[HISS] LaAgSeTe [R-3m], (11-20) surface, 4.7 Å film: conduction band minimum below the vacuum level = 3.02 eV
[LDA] SC16 gallium(III) arsenide, (0 0 1) face, 3.5 Å slab: conduction band minimum below the vacuum level = 4.10 eV; vs measured: GaAs (F-43m): electron affinity = 4.07 eV (p-type)
[PBEsol+D3] LaH2Cl [R-3m, no. 166], nanosheet, 3 ML: conduction band minimum below the vacuum level = 3.81 eV
[HISS+SOC] SrPbSe2 [P4/mmm], (110) surface, 18.4 Å film: conduction band minimum below the vacuum level = 3.60 eV
[HSE06] InGaTe3 [P21/c, no. 14], (0 0 1) face, 22.1 Å slab: conduction band minimum below the vacuum level = 4.10 eV
[r2SCAN] Zn2Ge3O8, (100) film, about 10 Å thick (on the ordered crystal's own axes): conduction band minimum below the vacuum level = 3.45 eV
[HSE06] Cs2PoCl2Br4 [I4/mmm, no. 139], (1 0 1) face, 18.8 Å slab: conduction band minimum below the vacuum level = 3.27 eV
[PBEsol] MgSi2O5 [Cmcm], (001) surface, 14.4 Å film: conduction band minimum below the vacuum level = 4.05 eV
[SG4] CaNb2O6 (calcium metaniobate) [C2/m, no. 12], (0 1 0) face, 5.7 Å slab: conduction band minimum below the vacuum level = 2.90 eV
[HSE06] CaBi2O4 [Fdd2, no. 43], (0 1 0) face, 11.9 Å slab: conduction band minimum below the vacuum level = 1.53 eV
[HSE06] BaRu2O8 [C2/m], (110) surface, 14.1 Å film (remark: doubtful): conduction band minimum below the vacuum level = 6.14 eV
[r2SCAN] LaPbSbO6 [P312, no. 149], (11-20) face, 10.9 Å slab: conduction band minimum below the vacuum level = 4.95 eV
[r²SCAN+D3(BJ)-ATM] Sr2CdAs2 [Cmc21, no. 36], (1 0 0) face, 6.6 Å slab: conduction band minimum below the vacuum level = 3.29 eV
[TPSS] CsNa2H3 [Immm, no. 71], (0 1 0) face, 9.5 Å slab: conduction band minimum below the vacuum level = 0.72 eV
[HSE06] BaNiF4 (barium nickel fluoride) [Cmc21, no. 36], (0 1 0) face, 21.6 Å slab: conduction band minimum below the vacuum level = 2.77 eV
[BEEF-vdW] CuGeAsSe [R3m, no. 160], (11-20) face, 7.9 Å slab: conduction band minimum below the vacuum level = 4.90 eV
[r2SCAN] In3Al2As4Sb [Imm2, no. 44], (0 1 0) face, 8.5 Å slab: conduction band minimum below the vacuum level = 3.93 eV
[r²SCAN+D3(BJ)] TiSn4S8Se2 [C2/m, no. 12], nanosheet, 1L nanosheet: conduction band minimum below the vacuum level = 5.78 eV
[r2SCAN] Sc4CSn2 [I4/mmm], (001) surface, 7.4 Å film: conduction band minimum below the vacuum level = 3.49 eV
[r²SCAN+rVV10] Cu2HfSe2Te [C2/m, no. 12], (1 1 0) face, 3.8 Å slab: conduction band minimum below the vacuum level = 4.40 eV
[HSE03] PbMn2Br6, nanosheet: conduction band minimum below the vacuum level = 3.22 eV
[HSE06] ordered K0.8Na0.2At [R-3m, no. 166], (11-20) face, 5.0 Å slab: conduction band minimum below the vacuum level = 2.04 eV
[HISS+SOC] ThCl4 (thorium(IV) chloride) [I41/a, no. 88], (1 0 1) face, 11.5 Å slab: conduction band minimum below the vacuum level = 3.56 eV
[LAK] NaGaAs [C2/m, no. 12], (0 0 1) face, 14.2 Å slab: conduction band minimum below the vacuum level = 2.23 eV
[HSE06] SrCuBi [P63/mmc, no. 194], (11-20) face, 4.6 Å slab: conduction band minimum below the vacuum level = 2.71 eV
[HSE06] Cs2RbScF6, (110) film, about 13 Å thick (on the ordered crystal's own axes), with Cl for the outermost F: conduction band minimum below the vacuum level = 2.07 eV
[HISS] GaAl2N3 [I-4m2, no. 119], (1 0 0) face, 6.3 Å slab: conduction band minimum below the vacuum level = 2.78 eV
[BEEF-vdW] AgInSe2, (11-20) film, about 9 Å thick (on the ordered crystal's own axes): conduction band minimum below the vacuum level = 4.97 eV
[vdW-DF-C09] CsK2Cl3 [Immm, no. 71], (0 1 0) face, 9.8 Å slab: conduction band minimum below the vacuum level = 0.57 eV
[LDA] Sr2Sn3O8 [C2/m, no. 12], (1 1 0) face, 16.7 Å slab: conduction band minimum below the vacuum level = 3.54 eV
[HSE06] La2GeI2 [R-3m, no. 166], nanosheet, 1L nanosheet: conduction band minimum below the vacuum level = 4.35 eV
[HISS] CoVO4 [C2/m], (001) surface, 5.9 Å film (remark: doubtful): conduction band minimum below the vacuum level = 6.12 eV